Calculated properties

* ScNi8P2 [C2/m]: r²SCAN partial DOS of Sc 3d states at EF per eV and Sc atom 0.43, partial DOS of Ni 3d states at EF per eV and Ni atom 0.69, partial DOS of P 3p states at EF per eV and P atom 0.28
* Ba2In3Ga4Ge [P-4m2]: r²SCAN partial DOS of Ba 5d states at EF per eV and Ba atom 0.19, partial DOS of In 5s states at EF per eV and In atom 0.027, partial DOS of In 5p states at EF per eV and In atom 0.21, partial DOS of Ga 4s states at EF per eV and Ga atom 0.054, partial DOS of Ga 4p states at EF per eV and Ga atom 0.24, partial DOS of Ge 4s states at EF per eV and Ge atom 0.080